Calculated properties

amorphous In-Ga-Zn oxide (In:Ga:Zn = 3:2:1), O atom (bonded to 4 In; 3.94 Å from the defect) at an O vacancy holding two H (charge 0; as two H on metals; the missing O was bonded to 2 In, 1 Ga and 1 Zn; nearest metals Zn at 1.9 Å, Ga at 2.1 Å, In at 2.5 Å, In at 3.1 Å and In at 3.6 Å) by DFT (r2SCAN) (remark: such values missed their lab check; a learned potential made the glass) → C_Q(¹⁷O) -2.21 MHz, asymmetry parameter η of the electric field gradient tensor 0.57
single Rh adatom on Si(100)-(2×1), with one OH and one H on each dimer, and every OH on the same side of the row, reacted surface configurations included by r2SCAN+rVV10 (remark: this method missed its lab check; may include a change of the surface itself; an atom lies within the surface; it reacts with the surface, and a lower structure may well be missing) → adsorption energy relative to the isolated gas-phase atom (positive = exothermic) 4.95 eV
amorphous In-Ga-Zn-O (In:Ga:Zn = 1:1:2), In atom (bonded to 5 O; 3.59 Å from the defect) at interstitial H (charge -1; as a hydroxyl; nearest metals Zn at 2.3 Å, Zn at 2.5 Å, Zn at 2.6 Å, In at 2.9 Å and Zn at 2.9 Å) by LAK on r2SCAN geometries (remark: such values missed their lab check, which had only other elements; a learned potential made the glass; it may ionize in a larger cell; metals trap two of the electrons, and in HSE06 such forms are almost never as stable as charge +1; includes a lasting rearrangement of the glass) → ¹¹⁵In quadrupole coupling C_Q (eQV_zz/h) 233 MHz
baddeleyite-type HfO<sub>2</sub>, nitrogen-on-oxygen substitution, charge 0, spin 1/2, on the O site with 3 Hf at a mean 2.08 Å, about C1 symmetry, nucleus: O with 3 Hf at 2.03 to 2.15 Å, 2.78 Å from the atom with the most spin by DD-PBE0 on HSE06 geometries (remark: this charge is never the stable one) → isotropic hyperfine parameter a for ¹⁷O -11.5 MHz, b(¹⁷O) in A∥ = a + 2b -5.58 MHz, quadrupolar coupling constant χ of oxygen-17 0.91 MHz, ∫(ρ↑ − ρ↓) dV over the atom's Voronoi cell 0.033 electrons
In replacing Al near the interface of an amorphous Al<sub>2</sub>O<sub>3</sub> layer on amorphous InGaZnO<sub>4</sub>, 5.1 Å into the amorphous Al2O3 from interface 1, at a site bonded to 5 O, Fermi level at the VBM of amorphous InGaZnO4, against tetragonal In and fcc Al by HISS (remark: one site in one model; a hybrid's energy for a metal is a doubtful reference; not checked against measurements) → defect formation energy in charge state 0 5.03 eV
0.5 ML O(3-fold hollow)/Mo(110)-(2×1), N atom (in C3H3N2; bonded to H and 2 C) of reacted imidazole (split into C3H3N2 (on Mo) and H (on Mo)), adsorbate coverage of 0.89 per nm² by PBEsol ΔSCF on r2SCAN+rVV10 geometries (remark: not checked against measurements; other products may be lower) → core-level N 1s binding-energy shift (relative to N bonded to H and 2 C in gaseous imidazole, after adding the adsorbate-free surface's work function) -1.45 eV
4H-SiC(0001) with 3.1 Cl atoms/nm² in place of OH in an initial monolayer of one OH per surface Si, 0.98 nm^2 surface supercell by r2SCAN+rVV10 (remark: on the hexagonally stacked one of this polytype's two terraces; the starting surface has a lower form) → N<sub>broken</sub> (back bonds, per cell) 0.0
surface reaction Hf(NH<sub>2</sub>)I<sub>2</sub>_ads → Hf(NH)I<sub>2</sub>_ads + H_ads on HfN(100), Hf/N termination by rev-vdW-DF2 (remark: this method puts whole depositions too far uphill; the program warned about an electronic state) → surface reaction energy ΔE, each adsorbate in its own cell -0.32 eV
cubic rocksalt (B1) GaN with 20.8% scandium substitution on the cation sublattice, stress-free, Ga<sub>38</sub>Sc<sub>10</sub>N<sub>48</sub> SQS supercell, one configuration by HSE06 on r2SCAN+rVV10 geometries (remark: this method missed its lab check) → computed band gap (counting any defect levels) 2.71 eV
amorphous Si<sub>2</sub>N<sub>2</sub>O surface model with NH<sub>2</sub>, OH and NH groups at respective areal densities of 1.7, 3.4 and 3.4 nm⁻², reaction N-H* + GeCl4 → N-GeCl3* + HCl, simulation cell cross-section 1.18 nm² by optB88-vdW//r2SCAN+rVV10 (remark: r2SCAN+rVV10 missed its lab check on barriers; includes a surface proton's move; its edge-sharing tetrahedra may be unusually reactive; one patch of a glass that a learned potential made; the slab has a lower form) → activation barrier from the adsorbed state 0.71 eV
amorphous In-Ga-Zn-O (In:Ga:Zn = 2:2:1), Ga atom (bonded to 4 O at 1.84 to 1.87 Å) (the higher in coupling of 2 such), quenched structure 8, no defects by DFT (r2SCAN) (remark: such values missed their lab check; a learned potential made the glass; the sign means little, as η is near 1) → quadrupole interaction constant C_Q of the ⁷¹Ga nucleus 12.2 MHz, asymmetry parameter η of the electric field gradient tensor 0.97
reaction cod* → cyclo[CH2CH2CHCHCH2CHCHCH]* + H* on Si-terminated PtSi(011) (axes b < a < c), cod: 1,5-cyclooctadiene by harmonic transition-state theory on rev-vdW-DF2 (remark: this method missed its lab check on barriers; the surface itself rearranges) → 300 °C reverse rate constant per site at unit coverages, log10(k/s⁻¹) 0.6